RPBE run on delta-TiH₂ (110) surface [Fm-3m, cubic], d_slab = 10.8 Å finished: DOS near E_F (about ±0.2 eV) = 0.525 states/eV per atom
DFT (LDA) run on MoP [P-6m2], (11-20) surface, 9.7 Å film finished: DOS near E_F (about ±0.2 eV) = 0.909 states/eV per atom
DFT (r2SCAN) run on L12 PtCu₃ finished: DOS near E_F (about ±0.2 eV) = 0.422 states/eV per atom
DFT (PBEsol) run on HfGa2 [I41/amd], (001) surface, 18.9 Å film finished: DOS near E_F (about ±0.2 eV) = 0.308 states/eV per atom
DFT (PBEsol) run on CoAg, (11-20) film, about 8 Å thick, with Pd for the outermost Ag finished: DOS near E_F (about ±0.2 eV) = 1.121 states/eV per atom, spin polarization ratio near the Fermi energy = -77.46 %, largest local magnetic moment (spin contribution) = 1.924 Bohr magnetons
DFT (PBE) run on Mg3Au [P-3c1], (0001) surface, 12.9 Å film finished: DOS near E_F (about ±0.2 eV) = 0.334 states/eV per atom
WC run on Co₃Ni₂ [C2/m, monoclinic] finished: DOS near E_F (about ±0.2 eV) = 0.970 states/eV per atom, spin polarization ratio near the Fermi energy = -66.92 %, largest local magnetic moment (spin contribution) = 1.684 Bohr magnetons
DFT (PBEsol) run on PdNiGe (001) surface [P4/nmm, tetragonal], d_slab = 6.2 Å (remark: doubtful) finished: DOS near E_F (about ±0.2 eV) = 0.115 states/eV per atom